When a Si atom (bonded to 4 Br, and to 2 O of the surface) of intact adsorbed SiBr4 on hydroxylated monoclinic HfO2(-111) surface (2.3 terminal OH/nm², 2.3 bridging OH/nm²) (coverage = 0.76/nm2) is calculated with r2SCAN on r2SCAN+rVV10 geometries (remark: partly dissociated, with a bond stretched by over 18%; at best metastable, as a reacted form is lower), the Q_Bader of Si (ground state) is 2.74 e, the q_Bader(Si) with the core hole (hole charge included) is 2.03 e and the extra electrons in the adsorbate's Bader volumes with the core hole relative to the ground state (overestimate of charge transfer) is 0.43.